Task: estimate the LAK result for the (001) surface of MgS2 in Pa-3 (15.2 Å film) (remark: doubtful: it includes the strain energy of another functional's geometry).
Answer: γ_surf 0.47 J/m²

Task: estimate the DFT-r2SCAN result for a (11-20) thin film of Ba-La compound BaLa3 (about 11 Å thick).
Answer: N(E) within ~0.2 eV of EF 1.593 states/eV per atom

Task: estimate the DFT-HSE06 result for the strontium platinum germanide SrPt2Ge in P63/mmc, No. 194.
Answer: N(E) within ~0.2 eV of EF 0.398 states/eV per atom

Task: estimate the SOGGA result for SnWMoSeS5 in Cm, No. 8 (remark: doubtful: it includes the strain energy of another functional's geometry).
Answer: E_form -0.54 eV/atom

Q: What does evGW0@r2SCAN give for SrHgAs2O7 in P-1?
A: The calculated widest band gap in the vicinity of the Fermi level is 3.864 eV and the calculated gap between the highest occupied and lowest unoccupied levels is 3.864 eV.

Task: estimate the DFT-r2SCAN result for a Zr substitutional on Ta (Zr_Ta) (site 1 of 3) in ordered Ta0.875Nb0.125 in I4/mmm, No. 139 (7.14% Zr).
Answer: unit-cell parameter a 4.693 angstrom, c 13.30 angstrom, mean distance between the dopant and its 8 nearest neighbours 2.921 angstrom and per-atom volume change ΔV/V0 1.501 %

Task: estimate the DFT-PBEsol result for a Li substitutional on Ni (Li_Ni) in iron nickel boride Fe2NiB2 in P4/mbm, No. 127 (1 in 8).
Answer: N(E) within ~0.4 eV of EF 0.785 states/eV per atom, spin polarization near the Fermi level -15.65 %, total magnetic moment per cell 22.41 μ_B and largest single-site spin moment (m_max) 1.418 μ_B

Task: estimate the AM05 result for the Mn-In compound MnIn in P4/mmm, No. 123.
Answer: net magnetization 1.39 μ_B/atom

Task: estimate the PET-OMAD-S (machine-learned potential) result for an In substitutional on Sc (In_Sc) in barium scandium oxide BaScO3 in Pm-3m, No. 221 (1 in 8).
Answer: substitutional energy 5.37 eV

Task: estimate the HISS result for the (100) facet of cesium rubidium palladium selenide CsRbPdSe2 in Imm2, No. 44 (7.6 Å film).
Answer: calculated energy band gap 1.06 eV

Q: What does DFT-HSE06 give for the (100) facet of cesium copper fluoride CsCuF3 in P4/mbm, No. 127 (12.9 Å film)?
A: The largest single-site spin moment (m_max) is 0.828 μ_B.

Task: estimate the DFT-r2SCAN result for Y substituting for Sr in SrGaSi in I41md (1 in 10).
Answer: unit-cell parameter a 4.357 angstrom, c 14.61 angstrom, mean distance between the dopant and its 12 nearest neighbours 3.216 angstrom and per-atom volume change ΔV/V0 -1.994 %

Q: What does rMS-RPBEl give for a (0001) thin film of ytterbium aluminum germanide YbAl2Ge2 (about 14 Å thick) (remark: 4f levels left out)?
A: The calculated energy band gap is 0.00 eV.

Q: What does DFT (LDA) give for AgGePS in R3m, No. 160?
A: The N(E) within ~0.4 eV of EF is 0.137 states/eV per atom.

Task: estimate the MS-PBEl result for a (110) thin film of Mg-Ir compound MgIr4 (about 13 Å thick ({210} on the underlying cubic axes), with Pt for the outermost Ir).
Answer: vacuum work function 5.16 eV

Task: estimate the DFT-r2SCAN result for Sc4PS4 in I4/m.
Answer: N(E) within ~0.2 eV of EF 0.284 states/eV per atom

Task: estimate the r2SCAN+D3(BJ) result for the (100) facet of cesium ruthenium oxide Cs4RuO4 in I4/m, No. 87 (4.3 Å film) (remark: not the ground state; doubtful: it includes the strain energy of another functional's geometry).
Answer: γ_surf 0.43 J/m²

Q: What does DFT-r2SCAN give for an O substitutional on N (O_N) (next to 3 Hf and 3 Ti) in ordered Hf0.25Zr0.25Ti0.5N in R-3m, No. 166 (25% O) (remark: doubtful)?
A: The c is 30.52 angstrom.

Q: What does DFT-PBEsol give for a vanadium substitutional on Ti (site 2 of 2) in zirconium titanium chromium nitride Zr2Ti4CrN7 in I4/mmm, No. 139 (25% V) (remark: not the ground state)?
A: The unit-cell parameter a is 3.053 angstrom, the c is 29.89 angstrom, the mean distance between the dopant and its 6 nearest neighbours is 2.150 angstrom and the per-atom volume change ΔV/V0 is -0.993 %.

Q: What does DFT (LDA) give for a (001) thin film of lead ruthenium bismuth oxide Pb2RuBiO6 (about 8 Å thick (on the ordered crystal's own axes)) (remark: not the ground state)?
A: The N(E) within ~0.2 eV of EF is 0.400 states/eV per atom, the spin polarization near the Fermi level is 19.92 % and the largest single-site spin moment (m_max) is 1.460 μ_B.

Task: estimate the BEEF-vdW result for the (10-10) facet of calcium rhodium gallium germanide Ca3RhGa3Ge2 in P-62m, No. 189 (11.9 Å film).
Answer: N(E) within ~0.2 eV of EF 0.596 states/eV per atom

Q: What does DFT-PBEsol give for the (100) facet of Pr-Cu-Cd compound PrCu9Cd2 in P4/mbm, No. 127 (8.3 Å film)?
A: The mean NN distance is 2.530 angstrom, the separation of the film's two opposite outermost atomic planes is 7.130 angstrom and the closest atom–atom distance is 2.388 angstrom.

Task: estimate the r2SCAN+SOC result for a neutral P antisite on the Sb site (P_Sb) in ordered InP0.5As0.25Sb0.25 in P-4m2, No. 115 (32-atom cell, from the pure elements).
Answer: energy of formation -0.37 eV

Task: estimate the DFT-r2SCAN result for the (111) facet of L12 Fe3Ni in Pm-3m, No. 221 (6.0 Å film).
Answer: vacuum work function 5.06 eV

Q: What does HSE03 give for the (10-10) facet of scandium telluride Sc8Te in P-62m, No. 189 (7.2 Å film)?
A: The calculated energy band gap is 0.00 eV.

Q: What does MACE-MPA-0 (machine-learned potential) give for the La-Ir-Rh compound La3Ir7Rh2 in R-3m, No. 166 (remark: without LO-TO splitting)?
A: The maximum zone-center phonon frequency (no LO-TO splitting) is 216 cm^-1.

Q: What does BEEF-vdW give for Ge substituting for Si (next to 6 Fe, 1 Ir and 6 Si) in Fe3IrSi4 in R3 (1 in 16)?
A: The substitutional energy is 0.90 eV.

Task: estimate the r2SCAN+D3(BJ)-ATM result for the (110) facet of Hf-Ag-Zn compound HfAg4Zn5 in P4/mmm, No. 123 (8.7 Å film) (remark: doubtful: it includes the strain energy of another functional's geometry).
Answer: γ_surf 1.38 J/m²

Task: estimate the DFT-r2SCAN result for a Ga substitutional on Co (Ga_Co) in Fe-Co compound Fe2Co in P-3m1, No. 164 (1 in 9).
Answer: substitutional energy 0.23 eV

Q: What does optPBE-vdW give for the (100) facet of ordered Cs0.5Rb0.5SbS2 in C2, No. 5 (11.8 Å film) (remark: doubtful: it includes the strain energy of another functional's geometry)?
A: The γ_surf is 0.31 J/m².

Q: What does DFT-PBEsol give for a (10-11) film of PtAg (about 9 Å thick ({20-21} on the underlying hexagonal axes), with Zn for the outermost Ag)?
A: The N(E) within ~0.2 eV of EF is 0.769 states/eV per atom.

Q: What does DFT-PBEsol give for a neutral Te antisite on the Cd site (Te_Cd) (site 5 of 7) in Cd7STe6 in R3m, No. 160 (42-atom cell)?
A: The calculated widest band gap in the vicinity of the Fermi level is 0.647 eV and the calculated gap between the highest occupied and lowest unoccupied levels is 0.647 eV.